First-principles data

Q: What does DD-r²SCAN + one-dimensional multiphonon theory with HSE06 coupling give for interstitial F in InGaZnO4 (P2/m) (with its cations ordered, net spin 1 μB at charge 0 and 0 μB at charge -1) (remark: the carrier changes its orbital on the way; one vibration describes it poorly; other routes probably dominate; such values missed their lab check badly, and real capture can be far faster)?
A: The σn(T = 300 K) for direct multiphonon capture of an electron at a defect of charge 0 is 1.7e-17 cm².

Q: What does HSE06 + one-dimensional multiphonon theory give for substitutional Si on the Zr site in monoclinic ZrO₂ (P2₁/c, No. 14) (spin magnetic moments of 1 and 0 μB in charge states -1 and -2, respectively) (remark: such values missed their lab check badly, and real capture can be far faster)?
A: The σn(T = 300 K) for direct multiphonon capture of an electron at a defect of charge -1 is 7.1e-17 cm², the σn(T = 150 K) for direct multiphonon capture of an electron at a defect of charge -1 is 1.3e-17 cm², the σn(T = 450 K) for direct multiphonon capture of an electron at a defect of charge -1 is 1.8e-16 cm², the nonradiative electron capture coefficient at room temperature, direct multiphonon emission, for a center initially in charge state -1 is 4.8e-10 cm³/s and the Eσ for electron capture near 300 K, initial charge state q = -1 is 0.06 eV.

Task: estimate the DD-r²SCAN + one-dimensional multiphonon theory with HSE06 coupling result for substitutional Cd on the Si site in quartz (SiO₂) (P3₂21, No. 154) (spin magnetic moments of 1 and 0 μB in charge states +1 and 0, respectively) (remark: it has rearranged away from the named sites; the same atoms are lower as another defect; from an extrapolated curve; other routes probably dominate; such values missed their lab check badly, and real capture can be far faster).
Answer: σp (direct multiphonon, 300 K, q = 0) 3.2e-20 cm²

Q: What does DD-r²SCAN + one-dimensional multiphonon theory with HSE06 coupling give for substitutional Cu on the Ga site in GaN (spin magnetic moments of 2 and 1 μB in charge states 0 and -1, respectively) (remark: from an extrapolated curve; other routes probably dominate; such values missed their lab check badly, and real capture can be far faster)?
A: The σp (direct multiphonon, 300 K, q = -1) is 8.7e-17 cm².

Q: What does r²SCAN + one-dimensional multiphonon theory with HSE06 coupling give for a vacant O site neighboring substitutional Zr on the Hf site in monoclinic HfO₂ (O sublattice position coordinated by 3 Hf atoms, mean separation 2.08 Å, total spin magnetization 0 μB (charge state +2), 1 μB (charge state +1)) (remark: other routes probably dominate; such values missed their lab check badly, and real capture can be far faster)?
A: The σn(T = 300 K) for direct multiphonon capture of an electron at a defect of charge +2 is 2.9e-16 cm².

Q: What does r²SCAN + one-dimensional multiphonon theory with HSE06 coupling give for substitutional Tc on the Ga site in beta-Ga₂O₃ (C2/m, No. 12) (Ga sublattice position coordinated by 6 O atoms, mean separation 2.00 Å, total spin magnetization 2 μB (charge state +2), 3 μB (charge state +1)) (remark: the host also self-traps holes; the repulsion is overstated; such values missed their lab check badly, and real capture can be far faster)?
A: The σp (direct multiphonon, 300 K, q = +1) is 9.1e-22 cm².

Task: estimate the r²SCAN + one-dimensional multiphonon theory with HSE06 coupling result for a vacant O site in hexagonal La₂O₃ (P3̄m1, No. 164) (O sublattice position coordinated by 6 La atoms, mean separation 2.73 Å, total spin magnetization 1 μB (charge state +1), 0 μB (charge state 0)) (remark: other routes probably dominate; such values missed their lab check badly, and real capture can be far faster).
Answer: σn(T = 300 K) for direct multiphonon capture of an electron at a defect of charge +1 1.1e-14 cm²

Q: What does r²SCAN + one-dimensional multiphonon theory with HSE06 coupling give for interstitial Ge in diamond cubic Si (Fd-3m) (net spin 0 μB at charge 0 and 1 μB at charge -1) (remark: one charge would lose its carrier to a band; such values missed their lab check badly, and real capture can be far faster)?
A: The σn(T = 300 K) for direct multiphonon capture of an electron at a defect of charge 0 is 3.2e-15 cm².

Q: What does HISS + one-dimensional multiphonon theory with HSE06 coupling give for a Ti interstitial defect in Ge (spin magnetic moments of 2 and 3 μB in charge states +2 and +1, respectively) (remark: from an extrapolated curve; such values missed their lab check badly, and real capture can be far faster)?
A: The σp (direct multiphonon, 300 K, q = +1) is 7.8e-21 cm².

Task: estimate the DD-r²SCAN + one-dimensional multiphonon theory with HSE06 coupling result for a B interstitial defect in 4H-SiC (M_tot = 0 μ_B at q = +3, M_tot = 1 μ_B at q = +2, metastable state at q = +2) (remark: one vibration describes it poorly; from an extrapolated curve; near or past the s-wave limit, so it only shows fast capture; such values missed their lab check badly, and real capture can be far faster).
Answer: σn(T = 300 K) for direct multiphonon capture of an electron at a defect of charge +3 1.6e-13 cm²

Q: What does HSE06 + one-dimensional multiphonon theory give for interstitial Rh in β-Si3N4 (P63/m) (net spin 2 μB at charge +1 and 1 μB at charge 0) (remark: from an extrapolated curve; other routes probably dominate; such values missed their lab check badly, and real capture can be far faster)?
A: The σn(T = 300 K) for direct multiphonon capture of an electron at a defect of charge +1 is 2.4e-24 cm², the σn(T = 150 K) for direct multiphonon capture of an electron at a defect of charge +1 is 2.1e-24 cm², the σn(T = 450 K) for direct multiphonon capture of an electron at a defect of charge +1 is 5.6e-24 cm², the nonradiative electron capture coefficient at room temperature, direct multiphonon emission, for a center initially in charge state +1 is 3.3e-17 cm³/s and the Eσ for electron capture near 300 K, initial charge state q = +1 is 0.03 eV.

Q: What does DD-r²SCAN + one-dimensional multiphonon theory with HSE06 coupling give for a vacant Al site neighboring substitutional Be on the Al site in AlN (M_tot = 1 μ_B at q = +1, M_tot = 0 μ_B at q = 0, metastable state at q = 0) (remark: the same atoms are lower as another defect; from an extrapolated curve; depends on where the coupling is taken; such values missed their lab check badly, and real capture can be far faster)?
A: The σp (direct multiphonon, 300 K, q = 0) is 3.6e-20 cm².

Q: What does r²SCAN + one-dimensional multiphonon theory with HSE06 coupling give for substitutional S on the O site in sapphire (Al₂O₃) (spin magnetic moments of 0 and 1 μB in charge states +4 and +3, respectively) (remark: it has rearranged away from the named sites; one charge is never the lowest (negative U); an unsure charge correction; the carrier changes its orbital on the way; from an extrapolated curve; other routes probably dominate; such values missed their lab check badly, and real capture can be far faster)?
A: The σn(T = 300 K) for direct multiphonon capture of an electron at a defect of charge +4 is 1.2e-19 cm².

Q: What does DD-r²SCAN + one-dimensional multiphonon theory with HSE06 coupling give for In on the As site in CuAu-I ordered InGaAs₂ (spin magnetic moments of 1 and 0 μB in charge states +1 and 0, respectively) (remark: from an extrapolated curve; such values missed their lab check badly, and real capture can be far faster)?
A: The σp (direct multiphonon, 300 K, q = 0) is 2.4e-14 cm².